Simulation summary

bare (0001) face of ruthenium, reaction CoCp(CO)2 → C7H4CoO2* + H* (by C-H scission; CoCp(CO)2 = dicarbonyl(cyclopentadienyl)cobalt) at a full inhibitor layer of bis(dimethylamino)dimethylsilane (bound by SiMe2(NMe2)2 → SiC6H17N2* + ½ H2; 1.9 per nm²), slab cell with a surface area of 1.57 nm² by rev-vdW-DF2//r²SCAN+rVV10 (remark: not checked against measurements; no path to this product was searched; the inhibitors move aside, over an unknown barrier) -> reaction energy from the separated reactants to the adsorbed products -2.31 eV